Simulation summary

formula, case, functional, remark, result
gaseous ZrOI2, name: diiodooxozirconium, G0W0@ωB97X-D3(BJ)//ωB97X-D3(BJ), not checked against measurements, "vertical ionization energy from occupied level 7 (counted from the HOMO, degenerate levels as one) 20.9 eV; vertical ionization energy from occupied level 8 (counted from the HOMO, degenerate levels as one) 26.7 eV; vertical ionization energy from occupied level 9 (counted from the HOMO, degenerate levels as one) 38.6 eV"
gaseous YEtCl2, name: dichloro(ethyl)yttrium, G0W0@ωB97X-D3(BJ)//ωB97X-D3(BJ), not checked against measurements, "vertical ionization energy from occupied level 7 (counted from the HOMO, degenerate levels as one) 13.8 eV; vertical ionization energy from occupied level 8 (counted from the HOMO, degenerate levels as one) 15.5 eV; vertical ionization energy from occupied level 9 (counted from the HOMO, degenerate levels as one) 16.1 eV; vertical ionization energy from occupied level 10 (counted from the HOMO, degenerate levels as one) 20.4 eV; vertical ionization energy from occupied level 11 (counted from the HOMO, degenerate levels as one) 23.5 eV; vertical ionization energy from occupied level 12 (counted from the HOMO, degenerate levels as one) 24.2 eV"
gaseous CrI3, name: chromium triiodide, G0W0@ωB97X-D3(BJ)//ωB97X-D3(BJ), not checked against measurements, "vertical ionization energy from occupied level 7 (counted from the HOMO, degenerate levels as one) 10.7 eV; vertical ionization energy from occupied level 8 (counted from the HOMO, degenerate levels as one) 11.1 eV; vertical ionization energy from occupied level 9 (counted from the HOMO, degenerate levels as one) 11.5 eV; vertical ionization energy from occupied level 10 (counted from the HOMO, degenerate levels as one) 11.6 eV; vertical ionization energy from occupied level 11 (counted from the HOMO, degenerate levels as one) 12.1 eV; vertical ionization energy from occupied level 12 (counted from the HOMO, degenerate levels as one) 12.1 eV"
gaseous W(iPr)Cl5, name: pentachloro(isopropyl)tungsten, G0W0@ωB97X-D3(BJ)//ωB97X-D3(BJ), not checked against measurements, "vertical ionization energy from occupied level 7 (counted from the HOMO, degenerate levels as one) 13.0 eV; vertical ionization energy from occupied level 8 (counted from the HOMO, degenerate levels as one) 13.5 eV; vertical ionization energy from occupied level 9 (counted from the HOMO, degenerate levels as one) 14.1 eV; vertical ionization energy from occupied level 10 (counted from the HOMO, degenerate levels as one) 14.5 eV; vertical ionization energy from occupied level 11 (counted from the HOMO, degenerate levels as one) 14.9 eV; vertical ionization energy from occupied level 12 (counted from the HOMO, degenerate levels as one) 15.0 eV"
gaseous Ru(OH)2, name: dihydroxoruthenium, G0W0@ωB97X-D3(BJ)//ωB97X-D3(BJ), not checked against measurements, "vertical ionization energy from occupied level 7 (counted from the HOMO, degenerate levels as one) 11.4 eV; vertical ionization energy from occupied level 8 (counted from the HOMO, degenerate levels as one) 11.6 eV; vertical ionization energy from occupied level 9 (counted from the HOMO, degenerate levels as one) 11.9 eV; vertical ionization energy from occupied level 10 (counted from the HOMO, degenerate levels as one) 12.1 eV; vertical ionization energy from occupied level 11 (counted from the HOMO, degenerate levels as one) 12.5 eV; vertical ionization energy from occupied level 12 (counted from the HOMO, degenerate levels as one) 13.1 eV"
gaseous SiMe2(iBu), name: isobutyldimethylsilicon, G0W0@ωB97X-D3(BJ)//ωB97X-D3(BJ), not checked against measurements, "vertical ionization energy from occupied level 7 (counted from the HOMO, degenerate levels as one) 13.3 eV; vertical ionization energy from occupied level 8 (counted from the HOMO, degenerate levels as one) 13.8 eV; vertical ionization energy from occupied level 9 (counted from the HOMO, degenerate levels as one) 14.0 eV; vertical ionization energy from occupied level 10 (counted from the HOMO, degenerate levels as one) 14.4 eV; vertical ionization energy from occupied level 11 (counted from the HOMO, degenerate levels as one) 14.6 eV; vertical ionization energy from occupied level 12 (counted from the HOMO, degenerate levels as one) 15.0 eV"
gaseous Ir(acac), name: (acetylacetonato)iridium, G0W0@ωB97X-D3(BJ)//ωB97X-D3(BJ), not checked against measurements, "vertical ionization energy from occupied level 7 (counted from the HOMO, degenerate levels as one) 11.9 eV; vertical ionization energy from occupied level 8 (counted from the HOMO, degenerate levels as one) 13.2 eV; vertical ionization energy from occupied level 9 (counted from the HOMO, degenerate levels as one) 13.5 eV; vertical ionization energy from occupied level 10 (counted from the HOMO, degenerate levels as one) 14.1 eV; vertical ionization energy from occupied level 11 (counted from the HOMO, degenerate levels as one) 14.4 eV; vertical ionization energy from occupied level 12 (counted from the HOMO, degenerate levels as one) 14.4 eV"
gaseous TaCl4(OAc), name: (acetato)tetrachlorotantalum, G0W0@ωB97X-D3(BJ)//ωB97X-D3(BJ), not checked against measurements, "vertical ionization energy from occupied level 7 (counted from the HOMO, degenerate levels as one) 12.5 eV; vertical ionization energy from occupied level 8 (counted from the HOMO, degenerate levels as one) 13.1 eV; vertical ionization energy from occupied level 9 (counted from the HOMO, degenerate levels as one) 13.1 eV; vertical ionization energy from occupied level 10 (counted from the HOMO, degenerate levels as one) 13.2 eV; vertical ionization energy from occupied level 11 (counted from the HOMO, degenerate levels as one) 13.8 eV; vertical ionization energy from occupied level 12 (counted from the HOMO, degenerate levels as one) 14.0 eV"
gaseous BH2(NiPr2), name: (diisopropylamino)borane, G0W0@ωB97X-D3(BJ)//ωB97X-D3(BJ), -, "vertical ionization energy from occupied level 7 (counted from the HOMO, degenerate levels as one) 13.8 eV; vertical ionization energy from occupied level 8 (counted from the HOMO, degenerate levels as one) 14.3 eV; vertical ionization energy from occupied level 9 (counted from the HOMO, degenerate levels as one) 14.7 eV; vertical ionization energy from occupied level 10 (counted from the HOMO, degenerate levels as one) 15.0 eV; vertical ionization energy from occupied level 11 (counted from the HOMO, degenerate levels as one) 15.4 eV; vertical ionization energy from occupied level 12 (counted from the HOMO, degenerate levels as one) 16.3 eV"
gaseous FeCl(CO)4, name: tetracarbonylchloroiron, G0W0@ωB97X-D3(BJ)//ωB97X-D3(BJ), not checked against measurements, "vertical ionization energy from occupied level 7 (counted from the HOMO, degenerate levels as one) 9.9 eV; vertical ionization energy from occupied level 8 (counted from the HOMO, degenerate levels as one) 10.5 eV; vertical ionization energy from occupied level 9 (counted from the HOMO, degenerate levels as one) 10.6 eV; vertical ionization energy from occupied level 10 (counted from the HOMO, degenerate levels as one) 10.8 eV; vertical ionization energy from occupied level 11 (counted from the HOMO, degenerate levels as one) 11.0 eV; vertical ionization energy from occupied level 12 (counted from the HOMO, degenerate levels as one) 11.4 eV"
gaseous RhH(PF3)2, name: hydridobis(trifluorophosphine)rhodium, G0W0@ωB97X-D3(BJ)//ωB97X-D3(BJ), not checked against measurements, "vertical ionization energy from occupied level 7 (counted from the HOMO, degenerate levels as one) 14.4 eV; vertical ionization energy from occupied level 8 (counted from the HOMO, degenerate levels as one) 15.8 eV; vertical ionization energy from occupied level 9 (counted from the HOMO, degenerate levels as one) 16.3 eV; vertical ionization energy from occupied level 10 (counted from the HOMO, degenerate levels as one) 17.4 eV; vertical ionization energy from occupied level 11 (counted from the HOMO, degenerate levels as one) 18.6 eV; vertical ionization energy from occupied level 12 (counted from the HOMO, degenerate levels as one) 19.4 eV"
gaseous HfCl(NH2), name: amidochlorohafnium, G0W0@ωB97X-D3(BJ)//ωB97X-D3(BJ), not checked against measurements; the spin-orbit correction may lower a closed shell slightly too much, "vertical ionization energy from occupied level 7 (counted from the HOMO, degenerate levels as one) 24.2 eV; vertical ionization energy from occupied level 8 (counted from the HOMO, degenerate levels as one) 26.4 eV"